* excess Rh atom in non-crystalline GeSe, lowest-energy site per supercell, averaged over supercells: r2SCAN+rVV10 on r2SCAN geometries (remark: not checked against measurements; a learned potential made the glass; charge or spin leaves the guest in some cells) transition level above valence band (0/-1) 0.52 eV
* hexagonal La2O3 in P-3m1, Sc on La's site, net spin 1 μB at charge +1 and 0 μB at charge 0: DD-r2SCAN (remark: the host itself traps this carrier about as well) transition level above valence band (+1/0) 1.10 eV, transition level below conduction band (+1/0) 4.93 eV